formula & symmetry & theory & result \\
\hline
MnFeZnAl & Pmmm & DFT-LDA & mean density of states in a window of roughly ±0.4 eV centred on EF 0.714 states/eV per atom; spin polarisation near the Fermi level -36.26 %; maximum spin magnetic moment on a single atom 2.551 Bohr magnetons \\
Zn3BN3 & P4/mmm & GGA-PBEsol & mean density of states in a window of roughly ±0.4 eV centred on EF 0.064 states/eV per atom \\